Calculated properties

ordered BiI2.5Br0.5 (space group P1) / HSE06+D3(BJ) / calculated band gap 3.04 eV
Ti4MoIr3 (space group I4/mmm) / MGGAC / calculated band gap 0.00 eV